Simulation summary

MACE-MPA-0 (machine-learned potential) gives the Sr-Co-Au compound Sr4CoAu in P4/mmm (remark: without LO-TO splitting) a highest zone-center phonon frequency of 121 cm-1.